Simulation summary

crystal  space group  system  method  remark  result
Al$_{3}$Ag$_{5}$  C2/m  (1 0 0) surface, 4.6 Å thick  HSE  doubtful  workfunction 4.19 eV
SnCdGe$_{2}$O$_{7}$  Imma  -  r²SCAN  -  calculated widest band gap in the vicinity of the Fermi level 1.416 eV; calculated occupied-unoccupied gap 1.416 eV
Ag$_{4}$YMg$_{6}$  P-6m2  lithium substituting for magnesium (Li$_{Mg}$) (13-fold site), 1 out of 18  r²SCAN  -  energy of substitution 0.08 eV
Al$_{7}$Cu$_{3}$Ni$_{4}$  Amm2  cadmium substituting for copper (Cd$_{Cu}$) (site 2 of 3), x_Cd = 16.7%  r²SCAN+rVV10  -  N(E) within ~0.4 eV of E$_{F}$ 0.271 states/eV per atom
LiAlH4  I41/a  Zn substituting for Al, 25% Zn  PBEsol+D3(BJ)  -  calculated widest band gap in the vicinity of the Fermi level 2.212 eV; calculated occupied-unoccupied gap 0.000 eV
Hg$_{9}$BeMg$_{2}$S$_{6}$Te$_{6}$  Cm  -  HSE  -  ΔE$_{f}$ -0.40 eV per atom
CoTi$_{4}$Zr  P4/mmm  (1 1 0) surface, 8.3 Å thick  SevenNet-l3i5 (machine-learned potential)  -  γ$_{surf}$ 1.24 J/m^2
Sc$_{3}$BC$_{3}$  -  (110) thin film, slab thickness of about 12 Å, indexed in the ordered cell, Sc atoms nearest the surface replaced with Mg  GGA-PBEsol  -  workfunction 4.42 eV
GeGa2Te4  I-4  -  GGA-PBEsol  -  ΔE$_{f}$ -0.13 eV per atom
Cu3Nb2O8  P-1  Ru substituting for Cu (site 1 of 2), 1 in 6  GGA-PBEsol  not the ground state; doubtful: the moment doesn't fit the electron count, so bands are partly filled on this k-mesh  N(E) within ~0.4 eV of E$_{F}$ 0.439 states/eV per atom; spin polarization near the Fermi level -25.75 %; total spin moment m$_{s}$ of the cell 4.221 μ_B; largest atomic spin magnetic moment 0.976 μ_B
ZrHfSSe$_{3}$  Cm  2D slab, 3-layer-thick film  SCAN  doubtful  valence band maximum below the vacuum level 6.02 eV
SnNb$_{3}$S$_{6}$  P6$_{3}$22  neutral niobium self-interstitial (Nb$_{i}$), supercell size: 40 atoms, reference: pure elements  AM05  doubtful: it includes the strain energy of another functional's geometry  formation energy E$_{f}$ 1.04 eV
MoWGeSi$_{3}$  P4/mmm  neutral missing silicon atom (V$_{Si}$) (next to 1 Mo, 5 Si and 4 W), supercell size: 48 atoms, reference: pure elements  r²SCAN  -  formation energy E$_{f}$ 2.80 eV
AgPdS$_{4}$  P2/c  (0 1 0) surface, 11.6 Å thick  r²SCAN  -  average nearest-neighbour interatomic distance 2.170 Å; slab thickness between the outermost nuclei 10.80 Å; separation of the closest pair of atoms 2.047 Å
Th$_{2}$K$_{3}$Rb$_{5}$Se$_{8}$  P1  -  GGA-PBEsol  doubtful  hole effective mass (harmonic mean over directions) 1.313 m_0
Zn$_{3}$BeSe$_{4}$  R3m  (11-20) surface, 5.8 Å thick  GGA-PBEsol  -  γ$_{surf}$ 0.44 J/m^2